Relaxed structures from a DFT study of these cases:
- (1,3-cyclohexadiene)(methylcyclopentadienyl)iridium adsorbed on amorphous SiO2 with 4.1 OH per nm²
- the reaction O-H* + Ir(MeCp)(chd) → O-Ir(MeCp)(chd·H)* (Ir(MeCp)(chd) = (1,3-cyclohexadiene)(methylcyclopentadienyl)iridium) on amorphous SiO2 with 4.1 OH per nm²
- the reaction O-H* + Ir(MeCp)(chd) → O-Ir(chd)* + MeCpH (Ir(MeCp)(chd) = (1,3-cyclohexadiene)(methylcyclopentadienyl)iridium) on amorphous SiO2 with 4.1 OH per nm²
- the reaction Ir(MeCp)(chd) → Ir(MeCp)* + chd (Ir(MeCp)(chd) = (1,3-cyclohexadiene)(methylcyclopentadienyl)iridium) on amorphous SiO2 with 4.1 OH per nm²

They can include metastable forms and reference structures, such as a clean host or a free molecule. Learned potentials proposed many of the starting structures, and made any amorphous part.

A slab (C12H27IrO60Si29), relaxed in r2SCAN+rVV10 with the first 34 atoms held:
129
Lattice="12.0481 0 0 -0.1842 12.0409 0 0 0 32.5" pbc="T T F"
H 6.495 8.504 6
H 1.397 2.37 6.221
H 5.891 4.253 6.189
H 11.44 11.547 6.236
O 0.269 11.59 6.618
O 0.771 2.226 6.933
O 8.161 3.645 7.092
H 10.634 4.226 7.212
Si 6.606 3.958 7.436
Si 6.571 8.685 7.449
Si 0.771 0.764 7.654
O 7.192 10.182 7.744
H 2.94 4.14 7.884
Si 9.444 3.98 8.027
O 5.941 2.668 8.148
O 7.549 7.546 8.092
O 5.076 8.57 8.086
O 2.237 0.405 8.21
O 6.488 5.182 8.481
O 9.145 0.083 8.704
O 11.695 0.874 8.784
O 9.067 5.368 8.81
O 3.884 10.753 8.875
O 9.703 2.679 8.951
Si 7.654 6.183 8.968
Si 7.948 10.878 9.001
Si 3.326 0.06 9.347
Si 10.2 1.178 9.301
Si 4.285 9.267 9.312
O 8.806 9.659 9.647
O 2.968 8.441 9.835
O 6.863 11.426 10.101
O 5.329 9.28 10.562
O 2.308 11.819 10.685
Si 3.021 4.298 9.331
O 3.02 5.894 9.463
O 4.469 1.165 9.661
Si 5.364 2.513 9.664
O 4.389 3.748 9.991
O 1.816 3.595 10.158
O 7.317 6.419 10.535
Si 2.847 7.022 10.576
O 6.538 2.613 10.788
O 10.361 1.098 10.901
Si 9.191 9.471 11.219
O 1.402 6.785 11.275
O 11.739 3.284 11.542
O 10.67 10.007 11.52
O 4.128 7.033 11.587
O 9.051 3.189 11.737
Si 1.305 3.319 11.672
O 8.999 7.956 11.711
Si 7.109 11.494 11.703
Si 10.459 2.375 11.902
Si 4.965 8.403 11.914
O 7.983 0.86 12.028
Si 7.627 2.434 11.976
Si 7.659 7.074 11.968
Si 2.004 0.285 12.139
O 8.163 10.352 12.107
O 1.958 1.922 12.223
O 0.323 11.8 12.373
O 6.407 7.987 12.497
O 1.696 4.581 12.648
Si 1.164 6.13 12.749
O 5.859 11.346 12.72
Si 11.416 10.593 12.828
O 3.986 9.266 12.861
O 7.941 6.028 13.158
O 2.755 11.624 13.268
O 10.71 1.855 13.401
O 11.709 6.162 13.351
O 0.229 9.345 13.383
O 7.135 2.781 13.471
O 1.965 7.186 13.708
H 4.586 3.579 13.887
O 10.353 11.254 13.891
H 4.042 5.256 14.038
Si 3.369 10.282 13.96
H 5.749 4.873 14.214
C 4.744 4.512 14.427
Si 1.165 8.459 14.376
Si 5.942 11.319 14.371
Si 10.289 0.727 14.476
H 8.007 10.446 14.515
Si 8.278 6.394 14.728
O 9.704 7.188 14.734
O 8.74 1.021 14.828
O 6.201 0.785 14.915
Si 7.361 1.916 14.854
Si 11.198 6.589 14.867
O 2.293 9.494 14.889
O 7.123 10.319 14.88
O 4.565 10.715 14.94
H 7.039 8.248 15.133
O 7.121 7.317 15.383
O 0.155 7.759 15.429
O 8.524 5.071 15.597
O 11.234 0.828 15.788
H 7.938 4.266 15.758
C 4.499 4.354 15.883
O 11.24 5.319 15.865
H 3.375 2.425 15.977
H 10.34 4.968 16.001
O 7.3 2.919 16.078
H 11.297 1.687 16.213
C 3.795 3.273 16.495
H 5.421 6.212 16.706
C 4.88 5.295 16.886
H 7.63 0.624 17.112
Ir 5.814 3.331 17.495
H 9.011 3.265 17.514
C 3.745 3.532 17.904
C 4.418 4.791 18.144
C 7.549 0.775 18.187
H 9.69 1.055 18.294
C 8.76 3.002 18.542
C 6.277 1.505 18.568
H 3.245 2.927 18.645
H 7.312 11.809 18.614
H 5.406 0.876 18.728
C 8.788 1.485 18.737
C 7.416 3.579 18.94
H 4.515 5.284 19.1
H 9.525 3.464 19.176
C 6.381 2.686 19.379
H 7.436 4.567 19.389
H 8.835 1.287 19.814
H 5.665 2.943 20.153

A slab (C6H19IrO60Si29), relaxed in r2SCAN+rVV10 with the first 34 atoms held:
115
Lattice="12.0481 0 0 -0.1842 12.0409 0 0 0 32.5" pbc="T T F"
H 6.495 8.504 6
H 1.397 2.37 6.221
H 5.891 4.253 6.189
H 11.44 11.547 6.236
O 0.269 11.591 6.618
O 0.771 2.226 6.933
O 8.161 3.645 7.092
H 10.633 4.226 7.212
Si 6.606 3.958 7.436
Si 6.571 8.685 7.449
Si 0.771 0.764 7.654
O 7.192 10.182 7.744
H 2.94 4.14 7.884
Si 9.444 3.98 8.027
O 5.941 2.668 8.148
O 7.549 7.546 8.092
O 5.076 8.57 8.086
O 2.237 0.405 8.21
O 6.488 5.182 8.481
O 9.145 0.083 8.704
O 11.695 0.874 8.784
O 9.067 5.368 8.81
O 3.884 10.753 8.875
O 9.703 2.679 8.951
Si 7.654 6.183 8.968
Si 7.948 10.878 9.001
Si 3.326 0.06 9.347
Si 10.2 1.178 9.301
Si 4.285 9.267 9.312
O 8.806 9.659 9.647
O 2.968 8.441 9.835
O 6.863 11.426 10.101
O 5.329 9.28 10.562
O 2.308 11.819 10.685
Si 3.022 4.3 9.329
O 3.034 5.896 9.456
O 4.47 1.162 9.658
Si 5.364 2.51 9.664
O 4.387 3.743 9.994
O 1.808 3.608 10.15
O 7.316 6.426 10.532
Si 2.851 7.02 10.571
O 6.535 2.6 10.792
O 10.352 1.103 10.903
Si 9.192 9.47 11.218
O 1.404 6.781 11.261
O 11.731 3.287 11.536
O 10.663 10.026 11.514
O 4.131 7.03 11.584
Si 1.298 3.327 11.664
O 9.003 7.956 11.713
Si 7.103 11.487 11.703
O 9.037 3.182 11.761
Si 10.453 2.378 11.908
Si 4.967 8.399 11.912
Si 7.613 2.424 11.991
Si 7.664 7.069 11.968
Si 2.002 0.293 12.136
O 7.974 0.85 12.053
O 8.157 10.342 12.107
O 1.959 1.93 12.205
O 0.318 11.82 12.377
O 6.407 7.977 12.502
O 1.692 4.588 12.64
Si 1.162 6.138 12.74
O 5.853 11.32 12.715
Si 11.397 10.621 12.826
O 3.978 9.26 12.853
O 7.958 6.007 13.137
O 11.708 6.175 13.339
O 2.758 11.628 13.261
O 10.719 1.867 13.407
O 0.208 9.372 13.385
O 7.095 2.759 13.484
O 1.955 7.211 13.688
H 4.283 3.378 13.821
O 10.32 11.282 13.877
Si 3.365 10.281 13.95
Si 1.152 8.478 14.361
H 7.967 10.291 14.356
Si 5.953 11.262 14.365
Si 10.291 0.76 14.492
H 4.296 5.801 14.561
Si 8.313 6.305 14.714
O 9.712 7.145 14.747
H 1.904 2.924 14.849
C 3.926 3.607 14.823
O 7.134 10.252 14.842
O 6.23 0.717 14.929
O 8.757 1.082 14.895
Si 7.334 1.889 14.863
Si 11.222 6.585 14.87
O 2.279 9.509 14.879
O 4.565 10.688 14.937
H 3.099 1.668 15.127
C 3.99 4.994 15.217
H 7.017 8.077 15.227
C 2.844 2.703 15.365
O 7.132 7.14 15.433
O 0.148 7.785 15.421
O 8.668 4.943 15.494
H 8.036 4.232 15.746
O 11.285 0.967 15.752
O 11.37 5.331 15.871
H 10.539 4.84 15.972
O 7.14 2.909 16.09
Ir 5.423 3.873 16.222
H 11.199 0.394 16.515
C 3.823 5.194 16.614
C 2.711 2.898 16.881
H 4.026 6.155 17.068
H 1.688 3.169 17.163
C 3.661 3.976 17.347
H 2.953 1.971 17.407
H 3.802 4.045 18.423

A slab (C6H19IrO60Si29), relaxed in r2SCAN+rVV10 with the first 34 atoms held:
115
Lattice="12.0481 0 0 -0.1842 12.0409 0 0 0 32.5" pbc="T T F"
H 6.495 8.504 6
H 1.397 2.37 6.221
H 5.891 4.253 6.189
H 11.44 11.547 6.236
O 0.269 11.59 6.618
O 0.771 2.226 6.933
O 8.161 3.645 7.092
H 10.634 4.226 7.212
Si 6.606 3.958 7.436
Si 6.571 8.685 7.449
Si 0.771 0.764 7.654
O 7.192 10.182 7.744
H 2.94 4.14 7.884
Si 9.444 3.98 8.027
O 5.941 2.668 8.148
O 7.549 7.546 8.092
O 5.076 8.57 8.086
O 2.237 0.405 8.21
O 6.488 5.182 8.481
O 9.145 0.083 8.704
O 11.695 0.874 8.784
O 9.067 5.368 8.81
O 3.884 10.753 8.875
O 9.703 2.679 8.951
Si 7.654 6.183 8.968
Si 7.948 10.878 9.001
Si 3.326 0.06 9.347
Si 10.2 1.178 9.301
Si 4.285 9.267 9.312
O 8.806 9.659 9.647
O 2.968 8.441 9.835
O 6.863 11.426 10.101
O 5.329 9.28 10.562
O 2.308 11.819 10.685
Si 3.017 4.299 9.329
O 3.024 5.895 9.459
O 4.471 1.162 9.66
Si 5.364 2.513 9.667
O 4.382 3.743 9.991
O 1.802 3.605 10.149
O 7.312 6.432 10.528
Si 2.852 7.021 10.573
O 6.529 2.609 10.804
O 10.346 1.101 10.904
Si 9.193 9.469 11.215
O 1.407 6.789 11.272
O 11.723 3.288 11.539
O 10.67 10.012 11.501
O 4.134 7.03 11.581
Si 1.29 3.325 11.662
O 9 7.957 11.716
Si 7.102 11.485 11.704
O 9.033 3.177 11.778
Si 10.45 2.373 11.913
Si 4.967 8.399 11.913
Si 7.604 2.427 12.006
Si 7.661 7.07 11.966
Si 2 0.291 12.134
O 7.961 0.853 12.056
O 8.166 10.349 12.106
O 1.945 1.925 12.201
O 0.319 11.809 12.366
O 6.407 7.978 12.507
O 1.688 4.584 12.638
Si 1.164 6.135 12.745
O 5.855 11.308 12.717
Si 11.411 10.599 12.811
O 3.973 9.261 12.851
O 7.959 5.994 13.119
O 11.706 6.178 13.336
O 2.755 11.633 13.265
O 10.729 1.847 13.405
O 0.23 9.351 13.355
O 7.099 2.755 13.51
O 1.96 7.191 13.71
Si 3.36 10.282 13.949
O 10.34 11.25 13.872
H 3.364 2.498 14.337
Si 1.156 8.469 14.359
H 7.955 10.249 14.362
Si 5.954 11.246 14.366
Si 10.308 0.728 14.48
Si 8.318 6.252 14.7
O 9.699 7.12 14.749
H 4.152 4.779 14.78
O 7.12 10.222 14.846
O 6.243 0.698 14.938
O 8.769 1.034 14.872
Si 7.359 1.859 14.865
Si 11.218 6.584 14.868
O 2.275 9.508 14.879
O 4.558 10.688 14.938
H 1.989 3.314 15.058
H 6.939 7.95 15.232
C 3.001 2.949 15.262
O 8.694 4.877 15.442
O 0.132 7.796 15.414
O 7.116 7.027 15.453
C 3.887 4.124 15.608
O 11.292 0.934 15.749
H 8.064 4.187 15.75
O 11.387 5.336 15.872
H 10.575 4.815 15.959
H 3.433 0.974 16.06
O 7.23 2.844 16.135
C 3.017 1.924 16.405
H 11.229 0.322 16.484
H 2.007 1.716 16.774
Ir 5.486 3.474 16.756
C 3.815 4.739 16.907
H 3.947 5.799 17.081
C 3.876 2.435 17.538
C 3.799 3.805 17.972
H 4.128 1.705 18.303
H 3.918 4.12 19.001

A slab (H12O60Si29), relaxed in r2SCAN+rVV10 with the first 34 atoms held:
101
Lattice="12.0481 0 0 -0.1842 12.0409 0 0 0 32.5" pbc="T T F"
H 6.495 8.504 6
H 1.397 2.37 6.221
H 5.891 4.253 6.189
H 11.44 11.547 6.236
O 0.269 11.59 6.618
O 0.771 2.226 6.933
O 8.161 3.645 7.092
H 10.634 4.226 7.212
Si 6.606 3.958 7.436
Si 6.571 8.685 7.449
Si 0.771 0.764 7.654
O 7.192 10.182 7.744
H 2.94 4.14 7.884
Si 9.444 3.98 8.027
O 5.941 2.668 8.148
O 7.549 7.546 8.092
O 5.076 8.57 8.086
O 2.237 0.405 8.21
O 6.488 5.182 8.481
O 9.145 0.083 8.704
O 11.695 0.874 8.784
O 9.067 5.368 8.81
O 3.884 10.753 8.875
O 9.703 2.679 8.951
Si 7.654 6.183 8.968
Si 7.948 10.878 9
Si 3.326 0.06 9.346
Si 10.2 1.178 9.301
Si 4.285 9.267 9.312
O 8.806 9.659 9.647
O 2.968 8.441 9.835
O 6.863 11.426 10.101
O 5.329 9.28 10.562
O 2.308 11.819 10.685
Si 3.018 4.295 9.329
O 3.021 5.892 9.453
O 4.471 1.164 9.66
Si 5.368 2.514 9.67
O 4.386 3.746 9.989
O 1.809 3.6 10.159
O 7.322 6.42 10.536
Si 2.856 7.018 10.567
O 6.53 2.622 10.81
O 10.351 1.095 10.902
Si 9.195 9.473 11.215
O 1.411 6.777 11.27
O 11.73 3.277 11.547
O 10.68 9.997 11.5
O 4.136 7.027 11.576
Si 1.297 3.309 11.67
O 9 7.96 11.717
Si 7.105 11.492 11.704
O 9.042 3.179 11.781
Si 10.453 2.363 11.915
Si 4.96 8.4 11.91
O 7.965 0.861 12.035
Si 7.608 2.434 12.013
Si 7.655 7.082 11.966
Si 2.01 0.28 12.142
O 8.177 10.361 12.106
O 1.948 1.914 12.218
O 0.333 11.783 12.37
O 6.407 7.997 12.491
O 1.685 4.568 12.654
Si 1.177 6.119 12.737
O 5.86 11.323 12.722
O 3.963 9.253 12.847
Si 11.426 10.575 12.811
O 7.939 6.048 13.168
O 11.71 6.142 13.337
O 2.763 11.619 13.269
O 10.732 1.829 13.405
O 0.227 9.313 13.36
O 7.125 2.755 13.523
O 1.961 7.17 13.711
O 10.368 11.221 13.882
Si 3.369 10.273 13.956
Si 1.17 8.45 14.364
H 7.989 10.358 14.399
Si 5.951 11.272 14.375
Si 10.303 0.699 14.471
Si 8.234 6.45 14.73
O 8.747 0.94 14.808
Si 11.193 6.601 14.828
O 9.7 7.179 14.761
O 7.137 10.255 14.841
Si 7.381 1.848 14.876
O 2.281 9.493 14.882
O 4.572 10.671 14.937
O 6.228 0.72 14.952
H 7.017 8.321 15.142
O 7.105 7.384 15.373
O 0.147 7.751 15.417
O 8.352 5.095 15.622
O 11.256 0.952 15.756
H 11.825 4.658 15.838
O 11.117 5.306 15.82
H 9.26 4.916 15.916
H 7.537 3.691 16.074
O 7.304 2.749 16.187
H 11.124 0.428 16.547

A slab (C6H19IrO60Si29), relaxed in r2SCAN+rVV10 with the first 34 atoms held:
115
Lattice="12.0481 0 0 -0.1842 12.0409 0 0 0 32.5" pbc="T T F"
H 6.495 8.504 6
H 1.397 2.37 6.221
H 5.891 4.253 6.189
H 11.44 11.547 6.236
O 0.269 11.59 6.618
O 0.771 2.226 6.933
O 8.161 3.645 7.092
H 10.634 4.226 7.212
Si 6.606 3.958 7.436
Si 6.571 8.685 7.449
Si 0.771 0.764 7.654
O 7.192 10.182 7.744
H 2.94 4.14 7.884
Si 9.444 3.98 8.027
O 5.941 2.668 8.148
O 7.549 7.546 8.092
O 5.076 8.57 8.086
O 2.237 0.405 8.21
O 6.488 5.182 8.481
O 9.145 0.083 8.704
O 11.695 0.874 8.784
O 9.067 5.368 8.81
O 3.884 10.753 8.875
O 9.703 2.679 8.951
Si 7.654 6.183 8.968
Si 7.948 10.878 9
Si 3.326 0.06 9.346
Si 10.2 1.178 9.301
Si 4.285 9.267 9.312
O 8.806 9.659 9.647
O 2.968 8.441 9.835
O 6.863 11.426 10.101
O 5.329 9.28 10.562
O 2.308 11.819 10.685
Si 2.997 4.292 9.326
O 3.004 5.89 9.448
O 4.473 1.165 9.667
Si 5.363 2.525 9.671
O 4.359 3.741 9.989
O 1.78 3.596 10.149
O 7.333 6.423 10.54
Si 2.853 7.016 10.561
O 6.516 2.689 10.809
O 10.385 1.108 10.899
Si 9.2 9.489 11.218
O 1.41 6.782 11.268
O 10.689 10.007 11.501
O 11.731 3.277 11.61
O 4.135 7.018 11.57
Si 1.293 3.307 11.669
O 9.002 7.978 11.722
Si 7.136 11.532 11.702
O 9.059 3.215 11.771
O 7.998 0.914 11.884
Si 10.443 2.358 11.937
Si 4.965 8.39 11.9
Si 7.62 2.469 11.99
Si 7.666 7.089 11.971
Si 2.02 0.275 12.142
O 8.189 10.389 12.105
O 1.959 1.912 12.211
O 0.355 11.769 12.396
O 6.406 7.996 12.488
O 1.721 4.567 12.639
Si 1.195 6.115 12.733
O 3.974 9.266 12.823
Si 11.438 10.561 12.823
O 5.93 11.426 12.793
O 7.952 6.073 13.187
O 11.733 6.13 13.331
O 0.238 9.285 13.35
O 2.793 11.634 13.272
O 10.673 1.789 13.423
O 7.129 2.74 13.5
H 3.623 3.01 13.655
O 1.989 7.162 13.705
Si 3.38 10.268 13.943
O 10.404 11.192 13.912
H 5.498 5.077 14.161
Si 10.138 0.643 14.445
Si 1.182 8.437 14.36
Si 5.992 11.229 14.424
O 8.535 0.755 14.513
H 8.059 10.453 14.623
C 3.586 3.043 14.733
Si 8.248 6.503 14.749
H 4.187 6.064 14.819
Si 11.215 6.577 14.826
O 9.737 7.183 14.752
O 2.29 9.492 14.867
O 7.163 10.205 14.883
O 4.594 10.625 14.929
Si 7.375 1.948 14.95
C 4.919 5.286 15.062
H 7.112 8.442 15.123
O 6.253 0.626 15.192
H 2.054 1.443 15.247
O 7.154 7.499 15.356
O 0.181 7.72 15.419
C 4.226 4.065 15.541
C 2.68 2.258 15.577
O 8.275 5.193 15.697
Ir 5.119 2.202 15.84
H 11.847 4.617 15.776
H 9.165 4.827 15.804
O 11.136 5.263 15.789
H 5.587 5.68 15.824
O 10.826 0.855 15.897
O 8.347 2.575 16.137
H 10.305 1.445 16.455
H 7.941 3.371 16.504
C 2.933 2.615 16.879
C 3.968 3.655 16.887
H 2.542 2.124 17.757
H 4.323 4.171 17.767

A slab (C6H19IrO60Si29), relaxed in r2SCAN+rVV10 with the first 34 atoms held:
115
Lattice="12.0481 0 0 -0.1842 12.0409 0 0 0 32.5" pbc="T T F"
H 6.495 8.504 6
H 1.397 2.37 6.221
H 5.891 4.253 6.189
H 11.44 11.547 6.236
O 0.269 11.59 6.618
O 0.771 2.226 6.933
O 8.161 3.645 7.092
H 10.634 4.226 7.212
Si 6.606 3.958 7.436
Si 6.571 8.685 7.449
Si 0.771 0.764 7.654
O 7.192 10.182 7.744
H 2.94 4.14 7.884
Si 9.444 3.98 8.027
O 5.941 2.668 8.148
O 7.549 7.546 8.092
O 5.076 8.57 8.086
O 2.237 0.405 8.21
O 6.488 5.182 8.481
O 9.145 0.083 8.704
O 11.695 0.874 8.784
O 9.067 5.368 8.81
O 3.884 10.753 8.875
O 9.703 2.679 8.951
Si 7.654 6.183 8.968
Si 7.948 10.878 9
Si 3.326 0.06 9.346
Si 10.2 1.178 9.301
Si 4.285 9.267 9.312
O 8.806 9.659 9.647
O 2.968 8.441 9.835
O 6.863 11.426 10.101
O 5.329 9.28 10.562
O 2.308 11.819 10.685
Si 3.022 4.294 9.326
O 2.989 5.891 9.443
O 4.465 1.174 9.664
Si 5.37 2.52 9.674
O 4.396 3.763 9.984
O 1.831 3.576 10.164
O 7.344 6.4 10.553
Si 2.844 7.014 10.562
O 6.527 2.643 10.822
O 10.364 1.064 10.901
Si 9.184 9.483 11.219
O 1.404 6.777 11.277
O 11.759 3.247 11.546
O 10.683 9.99 11.485
O 4.135 7.005 11.556
O 9.085 3.181 11.668
Si 1.323 3.294 11.676
O 8.993 7.971 11.718
Si 7.095 11.501 11.712
Si 10.468 2.351 11.882
Si 4.941 8.392 11.894
Si 7.649 2.464 11.987
Si 7.648 7.097 11.982
Si 2.018 0.269 12.145
O 7.94 0.881 12.051
O 8.179 10.382 12.101
O 1.971 1.904 12.241
O 0.336 11.78 12.367
O 6.386 8.012 12.464
O 1.689 4.561 12.656
Si 1.163 6.108 12.739
O 5.821 11.32 12.694
O 3.898 9.223 12.803
Si 11.441 10.551 12.788
O 7.909 6.16 13.271
O 11.689 6.155 13.319
O 0.247 9.293 13.336
O 2.75 11.598 13.282
O 10.679 1.85 13.404
O 7.338 2.909 13.506
O 1.96 7.138 13.725
Si 3.349 10.23 13.94
O 10.4 11.198 13.877
Si 5.827 11.43 14.346
Si 10.326 0.666 14.446
Si 1.164 8.424 14.361
O 5.828 0.907 14.75
O 8.753 0.909 14.815
Si 11.166 6.606 14.81
Si 8.151 6.78 14.788
O 9.714 7.27 14.774
H 3.931 4.63 14.873
O 2.265 9.47 14.892
O 4.57 10.584 14.906
Si 7.885 2.352 14.972
H 7.285 8.919 15.001
O 7.131 10.688 14.978
H 7.888 11.292 15.023
H 9.891 3.518 15.077
O 7.177 7.975 15.205
H 5.372 5.524 15.416
O 0.139 7.744 15.418
O 9.052 3.386 15.537
O 11.28 0.906 15.738
C 4.465 5.02 15.741
O 11.21 5.237 15.692
H 8.343 4.794 15.786
O 7.904 5.664 15.92
H 11.561 0.135 16.232
Ir 5.916 2.22 16.188
H 3.818 5.762 16.22
H 10.733 5.233 16.526
H 2.939 2.632 16.575
C 4.779 3.939 16.709
C 3.883 2.834 17.059
C 5.933 3.859 17.561
H 6.738 4.575 17.579
C 4.531 2.033 17.987
C 5.842 2.622 18.26
H 4.185 1.084 18.368
H 6.569 2.228 18.953

A slab (H12O60Si29), relaxed in r2SCAN+rVV10 with the first 34 atoms held:
101
Lattice="12.0481 0 0 -0.1842 12.0409 0 0 0 32.5" pbc="T T F"
H 6.495 8.504 6
H 1.397 2.37 6.221
H 5.891 4.253 6.189
H 11.44 11.547 6.236
O 0.269 11.59 6.618
O 0.771 2.226 6.933
O 8.161 3.645 7.092
H 10.634 4.226 7.212
Si 6.606 3.958 7.436
Si 6.571 8.685 7.449
Si 0.771 0.764 7.654
O 7.192 10.182 7.744
H 2.94 4.14 7.884
Si 9.444 3.98 8.027
O 5.941 2.668 8.148
O 7.549 7.546 8.092
O 5.076 8.57 8.086
O 2.237 0.405 8.21
O 6.488 5.182 8.481
O 9.145 0.083 8.704
O 11.695 0.874 8.784
O 9.067 5.368 8.81
O 3.884 10.753 8.875
O 9.703 2.679 8.951
Si 7.654 6.183 8.968
Si 7.948 10.878 9
Si 3.326 0.06 9.346
Si 10.2 1.178 9.301
Si 4.285 9.267 9.312
O 8.806 9.659 9.647
O 2.968 8.441 9.835
O 6.863 11.426 10.101
O 5.329 9.28 10.562
O 2.308 11.819 10.685
Si 3.007 4.295 9.33
O 2.996 5.89 9.467
O 4.471 1.167 9.662
Si 5.362 2.521 9.669
O 4.379 3.751 9.985
O 1.802 3.582 10.151
O 7.338 6.415 10.543
Si 2.843 7.022 10.577
O 6.524 2.65 10.809
O 10.356 1.091 10.9
Si 9.193 9.48 11.218
O 1.403 6.794 11.291
O 10.687 9.988 11.486
O 11.738 3.264 11.566
O 4.128 7.032 11.581
Si 1.305 3.303 11.67
O 9.001 7.97 11.734
Si 7.108 11.502 11.706
O 9.057 3.193 11.752
Si 10.454 2.356 11.914
Si 4.958 8.404 11.91
O 7.968 0.88 11.999
Si 7.623 2.451 11.989
Si 7.657 7.088 11.973
Si 2.01 0.281 12.138
O 8.181 10.375 12.102
O 1.962 1.913 12.222
O 0.33 11.787 12.342
O 6.404 8 12.481
O 1.703 4.566 12.638
Si 1.17 6.107 12.748
O 5.866 11.368 12.74
Si 11.461 10.55 12.785
O 3.979 9.263 12.859
O 7.929 6.077 13.203
O 11.703 6.126 13.342
O 0.286 9.295 13.303
O 2.745 11.612 13.271
O 10.694 1.807 13.407
O 7.185 2.771 13.516
O 1.962 7.137 13.741
O 10.436 11.174 13.891
Si 3.36 10.274 13.962
Si 1.17 8.436 14.36
Si 5.921 11.357 14.393
Si 10.316 0.637 14.454
O 8.726 0.791 14.718
Si 7.46 1.835 14.842
Si 8.146 6.53 14.761
H 8.008 10.782 14.845
Si 11.274 6.48 14.895
O 9.721 6.841 14.932
O 2.287 9.474 14.887
O 7.129 10.391 14.911
O 4.554 10.721 14.938
O 6.208 0.815 14.963
H 7.235 8.668 15.031
O 7.225 7.726 15.279
O 0.116 7.768 15.402
O 11.183 0.777 15.808
O 7.705 5.301 15.751
O 11.542 5.206 15.863
H 7.736 3.697 15.999
O 7.656 2.73 16.145
H 11.053 1.564 16.342
H 0.284 5.218 16.406
H 7.075 5.601 16.413

A slab (C12H27IrO60Si29), relaxed in r2SCAN+rVV10 with the first 34 atoms held:
129
Lattice="12.0481 0 0 -0.1842 12.0409 0 0 0 32.5" pbc="T T F"
H 6.495 8.504 6
H 1.397 2.37 6.221
H 5.891 4.253 6.189
H 11.44 11.547 6.236
O 0.269 11.59 6.618
O 0.771 2.226 6.933
O 8.161 3.645 7.092
H 10.634 4.226 7.212
Si 6.606 3.958 7.436
Si 6.571 8.685 7.449
Si 0.771 0.764 7.654
O 7.192 10.182 7.744
H 2.94 4.14 7.884
Si 9.444 3.98 8.027
O 5.941 2.668 8.148
O 7.549 7.546 8.092
O 5.076 8.57 8.086
O 2.237 0.405 8.21
O 6.488 5.182 8.481
O 9.145 0.083 8.704
O 11.695 0.874 8.784
O 9.067 5.368 8.81
O 3.884 10.753 8.875
O 9.703 2.679 8.951
Si 7.654 6.183 8.968
Si 7.948 10.878 9
Si 3.326 0.06 9.346
Si 10.2 1.178 9.301
Si 4.285 9.267 9.312
O 8.806 9.659 9.647
O 2.968 8.441 9.835
O 6.863 11.426 10.101
O 5.329 9.28 10.562
O 2.308 11.819 10.685
Si 3.025 4.298 9.331
O 3.029 5.894 9.46
O 4.468 1.164 9.659
Si 5.365 2.51 9.661
O 4.393 3.746 9.994
O 1.82 3.598 10.159
O 7.319 6.419 10.535
Si 2.852 7.02 10.573
O 6.548 2.594 10.772
O 10.36 1.101 10.902
Si 9.191 9.471 11.22
O 1.406 6.782 11.27
O 11.74 3.287 11.537
O 10.662 10.021 11.532
O 4.132 7.032 11.584
O 9.047 3.184 11.746
Si 1.306 3.324 11.673
O 9.004 7.954 11.711
Si 7.106 11.49 11.703
Si 10.461 2.379 11.904
Si 4.966 8.402 11.913
O 7.986 0.851 12.047
Si 7.624 2.424 11.97
Si 7.662 7.074 11.969
Si 2.003 0.286 12.14
O 8.155 10.342 12.106
O 1.957 1.923 12.221
O 0.324 11.804 12.388
O 6.409 7.985 12.496
O 1.698 4.585 12.648
Si 1.172 6.135 12.747
O 5.854 11.336 12.714
Si 11.39 10.619 12.846
O 3.984 9.264 12.859
O 7.94 6.026 13.159
O 2.765 11.63 13.266
O 10.72 1.869 13.403
O 7.085 2.783 13.444
O 11.716 6.161 13.35
O 0.186 9.368 13.425
O 1.957 7.212 13.696
H 4.28 2.582 13.897
H 5.769 4.844 13.855
O 10.314 11.298 13.886
Si 3.375 10.284 13.958
Si 1.153 8.474 14.377
Si 5.958 11.301 14.365
Si 10.272 0.77 14.497
C 4.933 4.657 14.511
H 8.016 10.406 14.451
C 4.17 3.429 14.554
Si 8.284 6.383 14.733
O 9.712 7.177 14.734
O 6.235 0.761 14.908
O 8.751 1.152 14.893
Si 7.321 1.962 14.856
Si 11.205 6.582 14.865
O 2.289 9.505 14.884
O 7.146 10.301 14.856
O 4.578 10.703 14.938
H 7.089 8.259 15.157
O 7.137 7.319 15.384
O 0.166 7.746 15.438
C 4.436 5.549 15.483
C 3.21 3.578 15.594
O 8.534 5.049 15.584
H 4.835 6.529 15.695
O 11.233 0.825 15.8
H 7.902 4.279 15.765
H 2.466 2.85 15.882
O 11.257 5.312 15.864
H 10.362 4.945 15.99
O 7.141 2.993 16.053
C 3.383 4.881 16.2
H 11.131 1.576 16.387
Ir 5.168 3.663 16.504
H 1.77 6.135 16.785
C 2.521 5.492 17.249
H 6.893 1.08 17.45
H 1.983 4.734 17.818
H 4.185 1.443 17.855
H 3.106 6.104 17.937
C 5.048 2.088 17.988
H 8.012 3.824 17.985
C 6.344 1.385 18.34
C 4.807 3.392 18.538
C 5.943 4.259 18.457
H 5.779 5.309 18.68
H 3.824 3.734 18.839
C 7.31 3.711 18.811
H 6.085 0.458 18.863
H 8.215 1.814 19.341
C 7.217 2.249 19.253
H 7.707 4.312 19.636
H 6.772 2.231 20.254
